interstitial O in amorphous In-Zn oxide (In:Zn = 5:1), at a site where it rests at charge 0 as a peroxide ion, with O bonded to Zn at 2.05 Å, In at 2.30 Å, In at 2.37 Å, and O bonded to In at 2.12 Å, In at 2.23 Å, In at 2.39 Å by DD-PBE0 (remark: a learned potential made the glass; not checked against measurements, and a related check on crystals missed; a single hole may be bound too weakly; one site in one model; includes a lasting rearrangement of the glass) => transition level below conduction band (0/-1) 1.13 eV, transition level below conduction band (-1/-2) 0.49 eV, transition level above valence band (0/-1) 1.41 eV, transition level above valence band (-1/-2) 2.04 eV
interstitial molecular O2 in amorphous indium zinc oxide (In:Zn = 1:2), at a site beside a void where it rests at charge 0 as a triplet O2 molecule, with O bonded to no metal, and O bonded to Zn at 2.34 Å, Zn at 2.44 Å by DFT-HSE06 (remark: a learned potential made the glass; not checked against measurements, and a related check on crystals missed; one site in one model) => transition level below conduction band (-1/-2) 0.24 eV